Simulation summary

compound, symmetry, case, theory, remark, result, lab value
VH4O2Cl2, C2/m, "Br at the Cl position (Br_Cl), 1 of 10 replaced", HSE06 hybrid DFT, not the ground state; doubtful: it relaxed to a cell whose proportions differ from the given one's by over 8%, theoretical widest DOS gap near the Fermi level EF 3.752 eV; theoretical energy of the lowest unoccupied state relative to the highest occupied state 3.752 eV; total spin magnetic moment of the cell 15 μ_B; maximum site-projected spin moment 2.437 μ_B, -
TaPd6Cu5, -, "(010) film, approximately 12 Å in thickness, {110}-oriented in the parent tetragonal frame, nickel in place of the outermost copper", HISS, doubtful, vacuum work function 4.7 eV, -
Ti3FeIr2(110) surface, P4/mmm, 4.1 Å thick layer, HSE06 hybrid DFT, -, net magnetization 0.3 μB per atom, -
beta-GaSe, P63/mmc, "Nb substituting for Se, 1 in 16", DFT-LDA, doubtful: it includes the strain energy of another functional's geometry, substitution energy E_sub 4.4 eV, -
La5As4S(110) surface, I4/mmm, 6.1 Å thick layer, DFT (PBEsol), -, γ_surf 0.7 J/m², -
HfTeHI, R3m, "sheet, thickness 1 layer", SCAN, doubtful, E_vac − E_CBM 2.5 eV, -
ordered Hf0.2Zr0.8Zn(110) surface, P4/mmm, 9.3 Å thick layer, DFT (PBEsol), -, vacuum work function 4.2 eV, -
MnTa2F12, P-1, -, SOGGA, -, net magnetization 0.3 μB per atom, -
Cs4RbCuSb2, R-3m, -, HSE06 hybrid DFT, -, theoretical bandgap 1.2 eV, -
BiInTeS2, Pm, -, SCAN+rVV10, -, ΔEf -0.4 eV per atom, -
CoCrP2(010) surface, P21/m, 10.7 Å thick layer, MS-B86bl, -, average DOS within approximately ±0.2 eV of the Fermi level 0.523 states/eV per atom; spin polarisation near the Fermi level -13.10 %; maximum site-projected spin moment 1.934 μ_B, -
LaRu2GeSi, I4mm, -, PET-MAD-S 1.6 (machine-learned potential), without LO-TO splitting, highest Γ-point phonon frequency 342 1/cm, -
RuCoNi6Si8, Pm, -, r2SCAN meta-GGA, -, length of lattice vector a 5.854 Å; b-axis length 3.111 Å; unit cell dimension c 10.60 Å, -
VNi8, I4/mmm, -, DFT (PBEsol), -, ΔEf -0.1 eV per atom, -
VPt3Zn2, P4/mmm, -, HSE06 hybrid DFT, doubtful: it includes the strain energy of another functional's geometry, ΔEf -0.7 eV per atom, -
BaAgBiS3(001) surface, P21/m, 8.8 Å thick layer, HSE06 hybrid DFT, -, theoretical bandgap 2.6 eV, -
Ti4AlSiC2(11-20) surface, P-6m2, 7.6 Å thick layer, r2SCAN meta-GGA, -, γ_surf 2.5 J/m², -
NiCu8Ga6(0001) surface, R-3, 9.9 Å thick layer, HSEsol, -, theoretical bandgap 0.0 eV, -
Ni6ZnSn, P-6m2, "Ag at the Ni position (AgNi) (site 2 of 2), 1 of 18 replaced", r2SCAN meta-GGA, -, average DOS within approximately ±0.4 eV of the Fermi level 0.828 states/eV per atom; maximum site-projected spin moment 0.340 μ_B, -
Nb2Ru3Ni3Al4, P1, "neutral Ni antisite on the Ru site (NiRu) (site 2 of 3), 36-atom supercell", BEEF-vdW, -, average DOS within approximately ±0.4 eV of the Fermi level 0.599 states/eV per atom, -
Ca3Ni2Sn4, C2/m, "Sb at the Sn position (SbSn) (9-fold site), 1 of 16 replaced", rVV10, -, average DOS within approximately ±0.4 eV of the Fermi level 0.542 states/eV per atom, -
Ba2LaNbO6, C2/m, -, GW (G0W0 from HSE06), -, theoretical widest DOS gap near the Fermi level EF 4.862 eV; theoretical energy of the lowest unoccupied state relative to the highest occupied state 4.862 eV, -
FeSeS, P213, "neutral Se vacancy, 24-atom cell", r2SCAN meta-GGA, -, mean radial displacement of the defect's first coordination shell (positive outward) -0.049 Å; maximum host-atom displacement Δr_max 0.181 Å, -
BaLaNiBiO6, Cm, "neutral Bi antisite on the La site (BiLa), 40-atom supercell", PBEsol+DMFT, -, long-time d-shell moment in the paramagnet (maximum over sites) 0.227 μ_B; instantaneous d-shell moment (maximum over sites) 1.275 μ_B, -
Pd3AuSn2Sb6, R-3, "(0001) surface, 11.3 Å film", N12, -, theoretical bandgap 0.0 eV, -
MgLaSn(100) surface, I4/mmm, 4.5 Å thick layer, DFT (PBEsol), -, average DOS within approximately ±0.2 eV of the Fermi level 0.829 states/eV per atom, -
Mg2Cd3ZnTe6, Cm, -, r2SCAN meta-GGA, -, length of lattice vector a 15.12 Å; b-axis length 4.557 Å; unit cell dimension c 12.94 Å, -
ScCo4Al8, Immm, "Pb at the Al position (PbAl) (next to 5 Al, 4 Co and 1 Sc), 1 of 16 replaced", DFT (PBEsol), doubtful: it relaxed to a cell whose proportions differ from the given one's by over 8%, average DOS within approximately ±0.4 eV of the Fermi level 0.694 states/eV per atom, -
ScBr3, R-3, "sheet, 3 layers", HSE06+D3, doubtful: the cell may not be fully relaxed, theoretical bandgap 4.5 eV, "bulk ScBr3 (R-3): optical gap = 3.5 eV (p to d band edge, approximate, optical absorption)"
Y3Cu2In3, P-62m, -, OFR2, -, theoretical bandgap 0.0 eV, -
Ti6CuGa2, P-62m, "neutral Ti vacancy (13-fold site), 27-atom cell", HSE12s, -, average DOS within approximately ±0.4 eV of the Fermi level 0.729 states/eV per atom, -
HfSn2GeO8, Immm, -, SevenNet-0 (machine-learned potential), without LO-TO splitting, highest Γ-point phonon frequency 767 1/cm, -